Calculated properties

tetragonal scheelite BiVO4; HSE06; computed smallest direct gap 3.33 eV; computed SOC-corrected band gap 3.06 eV
AgAuAs2Te2 (Cc), temperature: 600, bands: hse06, carriers: holes, doping: 19; AMSET without the carriers' screening of phonons (r2SCAN's bands fitted to HSE06's, with spin-orbit coupling); Fröhlich scattering rate for holes in the pristine material at 600 K 15.3 per ps; Seebeck coefficient calculated with AMSET at 600 K and a hole concentration of 10¹⁹ cm⁻³ 437 μV/K